We ran TPSS on ZrRhCuIn [F-43m] and found that its electronic density of states near the Fermi level (within about 0.2 eV) is 0.736 states/eV per atom and its ⟨vF⟩ is 3.502 10⁵ m/s.
When InAl5N5Sb [Cm, No. 8] is calculated with r2SCAN, the volume is 14.4 Å3/atom.
We ran r2SCANh on CmCl3 [P63/m, No. 176] (+3.6% shear strain between [11-20] and [1-100]) and found that its magnetization M is 1.75 μ_B/atom.
When Mo2Ni3Au3 [Pmmn, No. 59] is calculated with PBEsol, the ΔHf is 0.17 eV/atom.
When BaPbNCl [Pmm2, No. 25] (at 3 GPa) is calculated with r2SCAN, the maximum first-shell bond length around lead is 2.302 Å and the (V − V0)/V0 is -7.015 %.
When ZrFe2Ge [Fm-3m, No. 225] is calculated with LDA (remark: without LO-TO splitting), the maximum zone-center phonon frequency (no LO-TO splitting) is 266 cm-1.
When SO2 [P42/mnm, No. 136] is calculated with r2SCAN+D3(BJ), the calculated density is 3.487 g/cm3, the average distance from each atom to its closest neighbor is 1.935 Å, the lattice parameter a is 4.611 Å, the lattice constant c is 2.870 Å and the shortest S nearest-neighbor distance is 1.935 Å. In the lab, SO2 (phase not stated) shows a density of 1.928 g/cm³ (82 K).
When GeSi4 [I41/amd, No. 141] is calculated with r2SCAN, the Debye temperature from elastic constants is 567.7 K.